Computed values

CaGa2, (10-10) film, about 8 Å thick, with In for the outermost Ga by r²SCAN => computed electronic band gap 0.00 eV
WAlN2 (tungsten aluminum nitride) (P3m1) by PBEsol => single-crystal elastic constant C13 161.6 GPa, single-crystal elastic constant C33 581.2 GPa, single-crystal elastic constant C44 71.10 GPa, Poisson's ratio (Voigt–Reuss–Hill average) 0.321, polycrystalline longitudinal elastic wave velocity vl 6.620 km/s, S-wave velocity of the polycrystalline material 3.399 km/s
ordered ZnS0.6Se0.4 (100) (C2), 13.0 Å film by PBEsol => VBM depth below vacuum 5.73 eV
CaMg3H8 (calcium magnesium hydride) (Immm) by PBEsol => density 1.492 g cm⁻³, mean nearest-neighbor separation 1.957 Å, unit cell dimension a 6.354 Å, b-axis lattice constant 6.357 Å, unit-cell parameter c 6.671 Å, mean Mg–neighbor distance (6 nearest neighbors) 1.970 Å
ordered SnTe0.5Se1.5 (C2/m) by LDA => heat of formation -0.25 eV/atom
Sr3HfTi2O9 (strontium hafnium titanium oxide) (Cmmm), Bi_Ti, 1 in 4 by PBE => computed largest gap near EF 1.113 eV, computed E_gap (HOMO-LUMO) 0.155 eV
Zn2Sn3O8 (zinc tin oxide) (P6_3mc), Bi_Zn (6-fold site), 1 in 4 by PW91 (remark: doubtful: it includes the strain energy of another functional's geometry) => energy of substitution 1.34 eV
BeFeNiSi, (110) film, about 8 Å thick, with Zn for the outermost Be by PBEsol (remark: doubtful) => net magnetic moment μ 0.10 μB per atom
Zr8C7N (Fm-3m) by PET-OMAD-S (machine-learned potential) => volume per atom 12.6 Å³ per atom
ordered SnWS2Te0.5Se1.5 (P3m1) by r²SCAN => computed electronic band gap 0.00 eV
Zn3CdSe4 (P-43m), Cu substituting for Cd, 1 in 4 by PBEsol (remark: doubtful: it includes the strain energy of another functional's geometry) => energy of substitution 1.16 eV
ScBiAl2O6 (scandium bismuth aluminum oxide) (R3), neutral V_Bi, 40-atom cell by WC => computed largest gap near EF 3.490 eV, computed E_gap (HOMO-LUMO) 0.000 eV
ordered ZnS0.5Se0.5 (P3m1) by PBE+D3(BJ) => computed largest gap near EF 1.230 eV, computed E_gap (HOMO-LUMO) 1.230 eV
Hf2Ti4C3N3 (C2), B_N (site 2 of 3), 1 in 9 by r2SCAN+D3(BJ)-ATM => electronic DOS in a window of about ±0.4 eV centered on the Fermi energy 0.270 states/eV per atom
In3Ga3P4As2 (P3m1), Sb substituting for As (next to 4 In), 1 in 6 by PBE+D3 (remark: doubtful: it includes the strain energy of another functional's geometry) => energy of substitution 0.68 eV
ordered Mg0.5Zn0.5Te (11-20) (P3m1), 8.8 Å film by HSE06@PBE => VBM depth below vacuum 6.08 eV